Computed values

RPBE//r2SCAN+rVV10 predicts that the reaction Al* + F* + NH3(g) → Al(NH2)* + HF(g) at a top Al atom (originally bonded to 5 F) on α-AlF$_{3}$(01$\bar{1}$2) at the pentacoordinated surface site (1.92 nm² cell) (remark: not checked against measurements) has a reaction energy for uptake of the ligand of 0.59 eV.

r²SCAN predicts that hexagonal ZnO (P6$_{3}$mc) (wurtzite structure, in tension along [2-1-10], other stresses relaxed) has a smallest Christoffel matrix eigenvalue ρv² over all directions at 17.5% tensile strain of 5.9 GPa.

DD-PBE0 gives interstitial H in amorphous In-Ga-Zn oxide (In:Ga:Zn = 1:3:2) (32 sampled sites that can trap electrons, Fermi level at the conduction band minimum) (remark: a learned potential made the glass) a share of sites most stable in charge state -1 of 66 % and a share of sites most stable in charge state +1 of 34 %.

PBEsol gives diffusion of the $\mathrm{Al_{Ga}}$-$\mathrm{V_{Ga}}$ complex in cubic GaAs (path: the lowest for long-range travel, charge -3) (remark: a rival form or path lies close; the same calculation in r2SCAN missed its lab check) a ΔV$_{m}$ (> 0 if the migration barrier rises under compression) of 1.5 Å3, a strain derivative of the migration barrier for biaxial strain in the (001) plane (tensile positive), minimum over orientations of -46 meV/%, a highest slope of migration energy vs. tensile biaxial strain in the (001) plane among hop orientations of 70 meV/%, a lowest (signed) strain coefficient of the migration energy among orientations, under uniaxial tension along [110] of -24 meV/% and a largest (most positive) strain coefficient of the migration energy among orientations, under uniaxial tension along [110] of 52 meV/%.

ωB97M-V/SMD//B3LYP-D4 gives the aqueous cleavage of the Si-Si bond of Si(OH)-Si across the dimer of a nine-atom cage cut from Si(100) and capped with H (a cluster model of silicon) by water (3 further explicit waters, in pure water, direct path with no adduct) (remark: this method missed its lab check; a lower path may exist) an effective activation Gibbs energy at 25 °C (maximum rise above the lowest preceding minimum, reactants included) of 77.8 kJ mol⁻¹ and a log10 k (Eyring, per bond, k in s⁻¹, 25 °C, pure water) of -0.8.

PBEsol with a finer k-mesh on r2SCAN+rVV10 geometries gives an MFM capacitor at V = 0 (film: Pca21 Hf$_{0.5}$Zr$_{0.5}$O$_{2}$ (001), both electrodes: Nb (110)) (8 cation planes thick, ordered alloy, bcc Nb strained to fit the film, abrupt single-domain model, polarization counted from cubic fluorite) (remark: the same calculation in r2SCAN+rVV10 missed its lab check; includes any change in the interface's bonding) an n-type Schottky barrier for P away from the electrode relative to P toward it of 0.20 eV.

PBEsol on r2SCAN geometries predicts that an extra Al atom in amorphous SiO2 (mean over cells' lowest sites) (remark: not checked against measurements; a learned potential made the glass) has an E(3+/+) - E$_{VBM}$ of 1.35 eV and an E(+/0) - E$_{VBM}$ of 3.90 eV.

LDA gives wurtzite GaN with 12.5% Mg and 12.5% Zr on the cation sublattice (stress-free, one quasi-random Ga36Mg6Zr6N48 cell, single domain) (remark: not checked against measurements) an elastic stiffness constant C$_{11}$ of 301 GPa, an elastic stiffness constant C$_{12}$ of 139 GPa, an elastic stiffness constant C$_{13}$ of 116 GPa, an elastic stiffness constant C$_{33}$ of 262 GPa and an elastic stiffness constant C$_{44}$ of 79 GPa.